Calculated properties

At the rev-vdW-DF2//r²SCAN+rVV10 level, ZnEt2 adsorbed on bare β-Ga2O3(010) (intact molecule, surface coverage 0.73 nm^-2) (remark: not checked against measurements; the surface is metastable, as it has a lower form; at best metastable, as a reacted form is lower in r2SCAN+rVV10) shows an adsorption energy, defined as E(adsorbate/surface) − E(surface) − E(free adsorbate) of -1.78 eV.
According to rev-vdW-DF2, CH3CHCH2_ads on molybdenum (111) (remark: this method missed its lab check) has an energy of adsorption (negative = exothermic) of -1.52 eV and a formation energy relative to CH4(g) and H2(g) of 1.31 eV.
According to RPBE-D3//r²SCAN+rVV10, adsorbed O2 on amorphous SiO2 at an OH coverage of 4.1 groups per nm² (intact molecule, surface coverage 0.69 nm^-2) (remark: the same calculation in r2SCAN+rVV10 missed its lab check; one small patch, and a learned potential made the glass; the surface is metastable, as it has a lower form) has an adsorption energy, defined as E(adsorbate/surface) − E(surface) − E(free adsorbate) of -0.14 eV.
At the HSE06-D3//r²SCAN+rVV10 level, H2O2 adsorbed on the hydroxylated bixbyite Y2O3 (111) surface (3.1 bridging OH nm⁻²) (intact molecule, surface coverage 0.52 nm^-2) (remark: not checked against measurements; at best metastable, as a reacted form is lower in r2SCAN+rVV10; a bond of the surface opens) shows an adsorption energy, defined as E(adsorbate/surface) − E(surface) − E(free adsorbate) of -1.48 eV.
At the vdW-DF2 level, WF6 adsorbed on W(110)-(2×1)-O with 0.5 ML O in threefold hollows (intact molecule, surface coverage 0.88 nm^-2) (remark: not checked against measurements) shows an adsorption energy, defined as E(adsorbate/surface) − E(surface) − E(free adsorbate) of -0.12 eV.
According to rev-vdW-DF2, H2O adsorbed at the bare (110) facet of NiAl (intact molecule, surface coverage 1.08 nm^-2) (remark: the same calculation in r2SCAN+rVV10 missed its lab check) has an adsorption energy, defined as E(adsorbate/surface) − E(surface) − E(free adsorbate) of -0.55 eV.
At the HSE06-D3//r²SCAN+rVV10 level, GaMe3 adsorbed on fluorinated wurtzite ZnO(10-10), with 11.9 F per nm² (coverage 0.75 per nm², intact) (remark: not checked against measurements; partly dissociated, with a bond stretched by over 18%; the surface is metastable, as it has a lower form; at best metastable, as a reacted form is lower in r2SCAN+rVV10; a bond of the surface opens) shows an adsorption energy, defined as E(adsorbate/surface) − E(surface) − E(free adsorbate) of -0.95 eV.
At the rev-vdW-DF2 level, CH3F adsorbed on the (10-12) facet of TaSi2 with Si as the terminating layer (remark: this method missed its lab check) shows an energy of adsorption (negative = exothermic) of -0.21 eV and a formation energy taking CH4(g), HF(g) and H2(g) as reference states of 0.90 eV.
According to RPBE//rev-vdW-DF2, CH2NH adsorbed on Rh(111) (remark: the same calculation in rev-vdW-DF2 missed its lab check) has an energy of adsorption (negative = exothermic) of -0.81 eV and a formation energy taking CH4(g), NH3(g) and H2(g) as reference states of 1.65 eV.
At the RPBE-D3//r²SCAN+rVV10 level, NbCl5/Si(100)-(2×1)-Cl (one Cl bonded to each dimer atom) (intact molecule, surface coverage 0.85 nm^-2) (remark: not checked against measurements) shows an adsorption energy, defined as E(adsorbate/surface) − E(surface) − E(free adsorbate) of -0.29 eV.
According to RPBE-D3//r²SCAN+rVV10, MoO2Cl2 adsorbed on the hydroxylated bixbyite In2O3 (111) surface (3.4 bridging OH nm⁻²) (intact molecule, surface coverage 0.56 nm^-2) (remark: not checked against measurements; a bond of the surface opens) has an adsorption energy, defined as E(adsorbate/surface) − E(surface) − E(free adsorbate) of -1.93 eV.
At the HSE06-D3//r²SCAN+rVV10 level, EtSH adsorbed on amorphous Al2O3 with 7.2 F per nm² (intact molecule, surface coverage 0.90 nm^-2) (remark: not checked against measurements; one small patch, and a learned potential made the glass; the surface is metastable, as it has a lower form; a bond of the surface opens) shows an adsorption energy, defined as E(adsorbate/surface) − E(surface) − E(free adsorbate) of -1.32 eV.
According to r²SCAN+rVV10//rev-vdW-DF2, CH3OH on Co/Si-terminated CoSi2(110) (remark: the same calculation in rev-vdW-DF2 missed its lab check) has an energy of adsorption (negative = exothermic) of -0.79 eV and a formation energy taking CH4(g), H2O(g) and H2(g) as reference states of 0.49 eV.
At the RPBE-D3//r²SCAN+rVV10 level, Ti(OMe)4 adsorbed on hydroxylated anatase TiO2(001), with 4.7 terminal OH per nm² (intact molecule, surface coverage 0.78 nm^-2) (remark: not checked against measurements; the real surface's reconstruction is left out; counts from the monomer, though the vapour can be largely dimers) shows an adsorption energy, defined as E(adsorbate/surface) − E(surface) − E(free adsorbate) of -1.53 eV.
At the rev-vdW-DF2//r²SCAN+rVV10 level, HNMe2 adsorbed on a free sheet of graphene (intact molecule, surface coverage 0.77 nm^-2) shows an adsorption energy, defined as E(adsorbate/surface) − E(surface) − E(free adsorbate) of -0.30 eV.
At the optB88-vdW//rev-vdW-DF2 level, Al(C2H5)2Br on Al/Sc-terminated Al3Sc(111) (remark: the same calculation in rev-vdW-DF2 missed its lab check; some starts fell apart, so it may be short-lived) shows an energy of adsorption (negative = exothermic) of -1.80 eV and a formation energy relative to Al(s), HBr(g), CH4(g) and H2(g) of -0.30 eV.
At the RPBE-D3//r²SCAN+rVV10 level, W(CO)6 adsorbate on monoclinic HfO2(001) bearing 7.6 bridging F per nm² from fluorination (intact molecule, surface coverage 0.95 nm^-2) (remark: not checked against measurements; one of several forms of this termination; the surface is metastable, as it has a lower form) shows an adsorption energy, defined as E(adsorbate/surface) − E(surface) − E(free adsorbate) of -0.57 eV.
At the RPBE-D3//r²SCAN+rVV10 level, AlCl3 adsorbed on β-Si3N4(0001) with 6.0 NH2 and 6.0 NH per nm² (coverage 0.67 per nm², intact) (remark: not checked against measurements; counts from the monomer, though the vapour can be largely dimers) shows an adsorption energy, defined as E(adsorbate/surface) − E(surface) − E(free adsorbate) of -2.24 eV.
At the rev-vdW-DF2 level, SiFI3 on Ni/Si-terminated NiSi(111) (remark: this method missed its lab check) shows an energy of adsorption (negative = exothermic) of -0.73 eV and an energy of formation from HF(g), SiH4(g), HI(g) and H2(g) of -3.89 eV.
At the r²SCAN+rVV10 level, adsorbed N2 on the clean (001) surface of C54-TiSi2 (intact molecule, surface coverage 0.64 nm^-2) (remark: not checked against measurements; the thin slab distorts; the surface is metastable, as it has a lower form; a bond of the surface opens) shows an adsorption energy, defined as E(adsorbate/surface) − E(surface) − E(free adsorbate) of -0.95 eV.
According to RPBE//rev-vdW-DF2, C2H6 adsorbed on Ru(10-15) (remark: the same calculation in rev-vdW-DF2 missed its lab check) has an energy of adsorption (negative = exothermic) of 0.13 eV and a formation energy relative to CH4(g) and H2(g) of 0.95 eV.
At the RPBE//rev-vdW-DF2 level, SiClI3 on MnP-type RhSi(011), Si-terminated, in the b < a < c axis setting (remark: the same calculation in rev-vdW-DF2 missed its lab check; some starts fell apart, so it may be short-lived) shows an energy of adsorption (negative = exothermic) of 0.43 eV and an energy of formation from HCl(g), SiH4(g), HI(g) and H2(g) of -1.97 eV.
At the rev-vdW-DF2 level, BH2OCH(CH2N(CH3)2)(CH3) adsorbed on Ni(111) (remark: this method missed its lab check) shows an energy of adsorption (negative = exothermic) of -1.73 eV and a ΔE_form against gas-phase BH3, H2O, CH4, NH3 and H2 of 0.88 eV.
At the rev-vdW-DF2//r²SCAN+rVV10 level, Ti(NMe2)4 adsorbed on Si0.5Ge0.5(100)-(2×1), with one Cl on each dimer atom (coverage 0.82 per nm², intact) (remark: not checked against measurements; the gap nearly closes, so it's sensitive to the cell and method; one random arrangement of the alloy; at best metastable, as a reacted form is lower in r2SCAN+rVV10) shows an adsorption energy, defined as E(adsorbate/surface) − E(surface) − E(free adsorbate) of -0.55 eV.